We ran rev-vdW-DF2 on *SiH₂I₂ → *SiHI₂ + *H over Mo(321) (remark: this method missed its lab check; it probably has a faster way to split; only an estimate, as no saddle converged; a reactant or product has no intact minimum) and found that its energy of the transition state relative to the gas-phase reactant is -1.30 eV. When the reaction NH3* → NH2* + H* on Ru(0001) precovered with 0.6 cymene per nm² (1.59 nm² cell, cymene: p-cymene) is calculated with rev-vdW-DF2 (remark: this method missed its lab check on clean surfaces' barriers; any barrier to entering the layer is left out), the energy of the transition state relative to the gas-phase reactant is 0.24 eV.